Calculated properties

In experiments on NbO2 (tetragonal, I41/a), the shear modulus is 97.7 GPa (298 K, Hill average from single-crystal constants, ultrasonic pulse), the Poisson's ratio is 0.319 (296 K, Hill average from single-crystal constants, ultrasonic pulse) and the longitudinal speed of sound is 7.832 km/s (296 K, Hill average from single-crystal constants, ultrasonic pulse). monoclinic NbO2 in C2/m was studied in GGA-PBEsol, where its electronic density of states near the Fermi level (within about 0.4 eV) equals 0.311 states/eV per atom, its GH equals 46.48 GPa, its modulus of elasticity (Hill average) equals 128.3 GPa, its relative energy E_rel (reference: I41/a structure) equals 35.04 meV/atom, its ν (Hill average) equals 0.380 and its speed of sound (longitudinal, polycrystalline) equals 6.798 km s⁻¹.

monoclinic W2Mo2P5As3 in Cm (6 GPa) was studied in PET-OMAD-S (machine-learned potential), where its average volume per atom equals 14.8 Å³ per atom.

Within rev-vdW-DF2, monoclinic CuP2MoSe6 in C2/m is found to have an E_form of -0.10 eV/atom.

tetragonal V3Ta2Al in P4/mmm (using the V3W2Al cell parameters) was studied in AM05, where its electronic density of states near the Fermi level (within about 0.2 eV) equals 0.917 states/eV per atom.

Within HSE, monoclinic MgMnMo2O8 in P2 ((010) biaxial strain, ε = +0.5%) is found to have an average volume per atom of 11.2 Å³ per atom.

Within r²SCAN+rVV10, hexagonal PdCuIn in P-6m2 is found to have a calculated energy band gap of 0.00 eV.

orthorhombic Ta2TiMo9 in Immm was studied in GGA-PBEsol, where its ΘD (elastic) equals 418.8 K.

Within r²SCAN, orthorhombic NbPd6Cu in Amm2 ((010) biaxial strain, ε = +2%) is found to have a distance from palladium to the furthest atom in its first coordination sphere of 2.961 Å and an εzz (z normal to the (010) plane) of -1.584 %.